DFT results

At the RPBE on r2SCAN geometries level, a primary Ga recoil in GaInAs2 (CuAu-ordered zinc-blende lattice, recoiling atom coordinated by 4 As, 144-atom supercell at 0 K, launched roughly 3° away from [111] (5° from the nearest bonded neighbour), 0.2 Å impact parameter on the As atom 2.5 Å ahead, one trajectory, recoil energy 13.1 eV) (remark: not checked against measurements) shows an excess potential energy ΔE_pot over the pristine lattice at the trajectory's highest-energy snapshot of 9.55 eV.